First-principles data

trigonal SnTi2MoS8 (space group P3m1, No. 156) was studied in optB88-vdW, where its density of states N(E) averaged over approximately E_F ± 0.4 eV equals 0.286 states/eV per atom. Within DFT-LDA, Ti4TaNb2Al9 (space group Pmmm) (+3% biaxial strain in the (010) plane, other dimensions held) is found to have a density of states N(E) averaged over approximately E_F ± 0.4 eV of 0.657 states/eV per atom, an E(ε) − E(0) of 26.24 meV atom⁻¹ and a ⟨σ_∥⟩ (tension positive) of 8.653 GPa. tetragonal GdFe4Al8 (space group I4/mmm, No. 139) (-2.4% biaxial strain parallel to (001), zero out-of-plane strain) was studied in DFT (PBEsol), where its density of states N(E) averaged over approximately E_F ± 0.4 eV equals 0.585 states/eV per atom, its spin polarization near E_F equals -21.31 %, its largest local magnetic moment (spin contribution) equals 6.896 μB, its E(ε) − E(0) equals 17.95 meV atom⁻¹ and its ⟨σ_∥⟩ (tension positive) equals -8.858 GPa. Within r2SCAN+rVV10, trigonal Y2Ge2Te5 (space group P3m1, No. 156) (P3m1 configuration, 36% heteroatomic pairs) is found to have a density of states N(E) averaged over approximately E_F ± 0.4 eV of 0.195 states/eV per atom.